Task: estimate the ωB97X-D3(BJ) result for gaseous Ti(N(CH3)2)3Cp.
Answer: dipole moment 0.39 D

Q: What does scalar-relativistic r²SCAN give for an isolated neutral K–Nb atom pair (lowest-energy state found, μ > 0 for Nb(δ+) polarity)?
A: The dipole moment at R = 2 Å is -5.92 D, the dipole moment at R = 2.2 Å is -5.75 D, the dipole moment at R = 2.4 Å is -5.70 D and the dipole moment at R = 2.6 Å is -5.77 D.

Q: What does scalar-relativistic r²SCAN give for an isolated pair of neutral Ca and Hg atoms (lowest electronic state found, positive if the Hg end is positive)?
A: The dipole moment at R = 1.3 Å is -6.30 D, the dipole moment at R = 1.4 Å is -6.82 D, the dipole moment at R = 1.5 Å is -7.23 D, the dipole moment at R = 1.6 Å is -7.57 D, the dipole moment at R = 1.8 Å is -1.35 D and the dipole moment at R = 2 Å is -1.54 D.

Task: estimate the scalar-relativistic r²SCAN result for an isolated neutral Ta–W atom pair (lowest-energy state found, μ > 0 for W(δ+) polarity).
Answer: dipole moment at R = 1 Å -0.97 D, dipole moment at R = 1.1 Å -1.04 D, dipole moment at R = 1.2 Å -1.02 D, dipole moment at R = 1.3 Å -0.92 D, dipole moment at R = 1.4 Å -0.80 D and dipole moment at R = 1.5 Å -0.71 D

Task: estimate the PBE0-D3(BJ) result for gaseous [Ga(NH2)]2.
Answer: dipole moment 1.85 D, HOMO eigenvalue -5.18 eV, calculated H-L gap 3.80 eV, ZPVE 134.1 kJ mol⁻¹, S°_298 339 J/(mol K) and harmonic ν̃ of the most intense IR band 328 cm-1

Task: estimate the ωB97M-V without VV10//ωB97X-D3(BJ) result for gaseous W(O)Me (name: methyloxotungsten).
Answer: dipole moment 2.89 D

Task: estimate the ωB97M-V without VV10//ωB97X-D3(BJ) result for gaseous CF3CH2CF3 (name: 1,1,1,3,3,3-hexafluoropropane).
Answer: dipole moment 1.95 D and mean static electronic polarizability ⟨α⟩ 6.52 Å^3

Task: estimate the scalar-relativistic r²SCAN result for an isolated neutral P–Pb atom pair (lowest-energy state found, μ > 0 for Pb(δ+) polarity).
Answer: dipole moment at R = 2.2 Å 2.62 D

Q: What does scalar-relativistic r²SCAN give for an isolated neutral F–Xe atom pair (lowest-energy state found, μ > 0 for Xe(δ+) polarity)?
A: The dipole moment at R = 0.5 Å is 0.95 D, the dipole moment at R = 0.6 Å is 1.87 D, the dipole moment at R = 0.7 Å is 1.75 D, the dipole moment at R = 0.8 Å is 1.47 D, the dipole moment at R = 0.9 Å is 0.70 D and the dipole moment at R = 1 Å is -0.19 D.

Q: What does ωB97M-V without VV10//ωB97X-D3(BJ) give for gaseous FeH (name: iron monohydride)?
A: The dipole moment is 2.85 D.

Task: estimate the scalar-relativistic r²SCAN result for an isolated neutral Ga–Br atom pair (lowest-energy state found, μ > 0 for Br(δ+) polarity).
Answer: dipole moment at R = 1.2 Å 2.84 D, dipole moment at R = 1.3 Å 2.85 D, dipole moment at R = 1.4 Å 2.74 D, dipole moment at R = 1.5 Å 2.52 D, dipole moment at R = 1.6 Å 2.19 D and dipole moment at R = 1.8 Å 1.26 D

Q: What does scalar-relativistic r²SCAN give for an isolated neutral Na–Hg atom pair (lowest-energy state found, μ > 0 for Hg(δ+) polarity)?
A: The dipole moment at R = 0.6 Å is -0.54 D, the dipole moment at R = 0.7 Å is -0.89 D, the dipole moment at R = 0.8 Å is 1.98 D, the dipole moment at R = 0.9 Å is 0.46 D, the dipole moment at R = 1 Å is -4.38 D and the dipole moment at R = 1.1 Å is -3.42 D.